Crystal  System  Method  Remark  Result
Ga/F co-substituted polar orthorhombic Hf0.5Zr0.5O2, Ga at 3.12% of the cation sublattice and F at 1.56% of the anion sublattice  zero stress, one Zr16Hf15GaO63F special quasirandom structure (SQS)  LDA  -  mean static permittivity (at fixed strain) 22.9; static permittivity along the long axis a (at fixed strain) 20.4; static permittivity along b (at fixed strain) 24.8; static permittivity along the polar axis c (at fixed strain) 23.6
antipolar orthorhombic (Pbca) HfO2 doped with 3.12 cat.% Be, charge-compensated by oxygen vacancies on 1.56% of the O sites  lattice-matched to the polar phase's (111) plane under +2% biaxial strain, own minimum-energy orientation, cation disorder from a single Hf31BeO63 SQS  LDA  not checked against measurements  shortest edge of the pseudocubic cell 5.019 Å; middle edge of the pseudocubic cell 5.023 Å; longest edge of the pseudocubic cell 5.218 Å
non-crystalline Ga-Zn oxide of metal composition Ga:Zn = 5:1  Ga atom (bonded to 4 O; 3.05 Å from the defect) at interstitial H (charge +1; as a hydroxyl; nearest metals Ga at 2.4 Å, Ga at 2.5 Å, Ga at 2.5 Å, Zn at 3.0 Å and Ga at 3.1 Å)  HSE06 on r2SCAN geometries  such values missed their lab check; a learned potential made the glass  quadrupole coupling C_Q of ⁷¹Ga -12.1 MHz
reaction Ru(acac)2(CO)2* → Ru(CH3C(O)CC(CH3)O)(acac)(CO)2* + H* on Al-terminated RuAl(100) precovered with 4.3 C2H5 per nm²  1.61 nm² cell, acac: acetylacetonate  harmonic transition-state theory on r2SCAN+rVV10//rev-vdW-DF2  the same calculation in rev-vdW-DF2 missed its lab check on clean surfaces' barriers; any barrier to entering the layer is left out; may be too fast, as any rise to the separated fragments isn't counted  log10 of the reaction probability per collision from the gas (300 °C, if the layer doesn't block it) 0.0